First-principles data

With rMS-RPBEl, we obtain for Cu2HgPbSe2Te2 (space group #5) (-3% [001] uniaxial strain) a density of states within about 0.2 eV of the Fermi level of 0.265 states/eV per atom. Calculations on Co3Ir2Si5 (space group #12) (+1.6% axial strain along [100] at fixed cross-section) with r²SCAN yield a density of states within about 0.2 eV of the Fermi level of 0.483 states/eV per atom, an energy relative to the unstrained cell of 2.496 meV/atom and a uniaxial stress, positive in tension of 4.166 GPa. Calculations on TaAu2Pd (space group Pmmn) with vdW-DF yield a density of states within about 0.2 eV of the Fermi level of 0.621 states/eV per atom. Calculations on Nb3W3Ga2 (space group #155) ((11-20) biaxial strain, ε = +1%) with GGA-PBEsol yield a density of states within about 0.2 eV of the Fermi level of 1.021 states/eV per atom, an energy relative to the unstrained cell of 3.014 meV/atom and a mean in-plane stress, positive in tension of 3.041 GPa. With r²SCAN, we obtain for MoCrIr6 (space group #123) a density of states within about 0.2 eV of the Fermi level of 0.610 states/eV per atom, a spin polarisation near the Fermi level of 43.73 % and a largest spin moment on one atom of 2.770 μB. Calculations on germanium carbide (space group #44) (lattice fixed to that of SiC) with SOGGA yield a density of states within about 0.2 eV of the Fermi level of 0.164 states/eV per atom. With AM05, we obtain for Nb3Cr (space group P4/mmm) a density of states within about 0.2 eV of the Fermi level of 1.197 states/eV per atom and a mean Fermi velocity of 4.489 10⁵ m/s. With GGA-PBEsol, we obtain for RhNi2Cu2Al5 (space group #99) ((001) biaxial strain, ε = +0.5%) a density of states within about 0.2 eV of the Fermi level of 0.359 states/eV per atom and a mean in-plane stress, positive in tension of 0.866 GPa. With DFT-LDA, we obtain for ruthenium triiodide (space group #193) a density of states within about 0.2 eV of the Fermi level of 0.960 states/eV per atom. With GGA-PBEsol, we obtain for Y2CuGe6 (space group #38) (-2% [010] uniaxial strain) a density of states within about 0.2 eV of the Fermi level of 0.216 states/eV per atom, an energy relative to the unstrained cell of 3.416 meV/atom and a uniaxial stress, positive in tension of -2.847 GPa. Calculations on Zr6W (space group #148) with GAM yield a density of states within about 0.2 eV of the Fermi level of 1.334 states/eV per atom. Calculations on Sc3TiSn2N2 (space group #156) with mBEEF yield a density of states within about 0.2 eV of the Fermi level of 0.386 states/eV per atom. Calculations on Pt2PdSe6 (space group #162) (+1.5% [11-20]/[1-100] shear strain) with HSE06+D3(BJ) yield a density of states within about 0.2 eV of the Fermi level of 0.174 states/eV per atom, an energy relative to the unstrained cell of 0.975 meV/atom and a shear stress of 1.089 GPa. With MS-B86bl, we obtain for Hf2WAl2Ga (space group #12) (+6.75% [001]/[010] shear strain) a density of states within about 0.2 eV of the Fermi level of 0.623 states/eV per atom. Calculations on V4Mn (space group I4/m) with r²SCAN yield a density of states within about 0.2 eV of the Fermi level of 1.055 states/eV per atom, a shear modulus (Hill average) of 57.21 GPa, a Young's modulus (Hill average) of 157.7 GPa, an elastic constant C11 of 293.4 GPa, an elastic constant C12 of 189.0 GPa and an elastic constant C13 of 158.1 GPa. Calculations on Np2Rh2Al (space group P4/mbm) with PBEsol+SOC yield a density of states within about 0.2 eV of the Fermi level of 2.188 states/eV per atom, a largest spin moment on one atom of 2.777 μB and a largest orbital moment on one atom, in size of 2.379 μB. With SCAN+rVV10, we obtain for V3Co7 (space group #12) ((100) biaxial strain, ε = +0.5%) a density of states within about 0.2 eV of the Fermi level of 0.832 states/eV per atom. Calculations on Pd4Cu5 (space group Immm) with GGA-PBEsol yield a density of states within about 0.2 eV of the Fermi level of 0.512 states/eV per atom, a shear modulus (Hill average) of 58.35 GPa, a Young's modulus (Hill average) of 158.3 GPa, a Poisson's ratio (Hill average) of 0.356, a longitudinal speed of sound in a polycrystal of 4.952 km/s and a transverse speed of sound in a polycrystal of 2.339 km/s. Calculations on ScAgZnAl (space group #216) with HSE12 yield a density of states within about 0.2 eV of the Fermi level of 0.240 states/eV per atom, a mean Fermi velocity of 10.14 10⁵ m/s, a shear modulus (Hill average) of 39.46 GPa, a Young's modulus (Hill average) of 103.8 GPa, an elastic constant C11 of 119.9 GPa and an elastic constant C12 of 81.06 GPa. Calculations on δ-Al3Ni2 with r²SCAN yield a density of states within about 0.2 eV of the Fermi level of 0.237 states/eV per atom. With DFT-LDA, we obtain for Si5CSn4 (space group #160) ((11-20) biaxial strain, ε = -1%) a density of states within about 0.2 eV of the Fermi level of 0.078 states/eV per atom. Calculations on Na2IrBr5 (space group #123) with DFT-LDA yield a density of states within about 0.2 eV of the Fermi level of 0.433 states/eV per atom. Calculations on HfNbGaC (space group P-6m2) (on the lattice of TiNbGaC) with GGA-PBEsol yield a density of states within about 0.2 eV of the Fermi level of 0.241 states/eV per atom, a shear modulus (Hill average) of 135.2 GPa, a Young's modulus (Hill average) of 343.6 GPa, an elastic constant C11 of 416.4 GPa, an elastic constant C12 of 167.0 GPa and an elastic constant C13 of 175.2 GPa. With GGA-PBEsol, we obtain for Ca5Au4Mg (space group #123) (+2.4% axial strain along [001] at fixed cross-section) a density of states within about 0.2 eV of the Fermi level of 0.692 states/eV per atom, an energy relative to the unstrained cell of 2.169 meV/atom and a uniaxial stress, positive in tension of 1.195 GPa. With HISS, we obtain for UFe4Si4 (space group #87) ((001) biaxial strain, ε = +3.6%) (remark: not the ground state) a density of states within about 0.2 eV of the Fermi level of 0.259 states/eV per atom, a spin polarisation near the Fermi level of -9.11 % and a largest spin moment on one atom of 2.581 μB. With r²SCAN, we obtain for Ga5As2Bi3 (space group #119) (lattice fixed to that of Ga5As2Sb3) a density of states within about 0.2 eV of the Fermi level of 0.026 states/eV per atom. With optB86b-vdW, we obtain for Nb3Ta2Mo4 (space group #164) (remark: doubtful) a density of states within about 0.2 eV of the Fermi level of 0.669 states/eV per atom. Calculations on ZrFeH (space group #51) with r²SCAN yield a density of states within about 0.2 eV of the Fermi level of 0.420 states/eV per atom, a spin polarisation near the Fermi level of 12.37 %, a largest spin moment on one atom of 1.627 μB and an orbital moment of the most magnetic element of 0.035 μB. With HSE12, we obtain for ZrCu4Cd (space group #216) a density of states within about 0.2 eV of the Fermi level of 0.111 states/eV per atom, a shear modulus (Hill average) of 63.88 GPa, a Young's modulus (Hill average) of 163.7 GPa, an elastic constant C11 of 196.5 GPa, an elastic constant C12 of 88.68 GPa and an elastic constant C44 of 71.56 GPa. With r²SCAN, we obtain for Ba2WAuO6 (space group #12) a density of states within about 0.2 eV of the Fermi level of 0.231 states/eV per atom. Calculations on Cu3AsTe4 (space group #121) with BEEF-vdW yield a density of states within about 0.2 eV of the Fermi level of 0.374 states/eV per atom. Calculations on V3B2 (space group #127) with HSE yield a density of states within about 0.2 eV of the Fermi level of 0.221 states/eV per atom.